DFT results

CuAu-I ordered InGaAs2, silicon–vacancy defect pair (Si(In)–V(Ga)), long-range-ordered alloy; HSE06 (remark: Si_In–v_Ga(0) may not be converged; Si_In–v_Ga can rearrange into a lower defect); (0/−1) acceptor level above the valence band: 0.09 eV; (0/−1) acceptor level below the conduction band: 0.54 eV
beta-gallium oxide (C2/m), magnesium–sulfur defect pair (Mg(Ga)–S(O)); r2SCAN (remark: Mg_Ga–S_O(+5) has rearranged away from the named sites; Mg_Ga–S_O(+5) may not be converged); (+5/+3) transition level above the valence band: 0.43 eV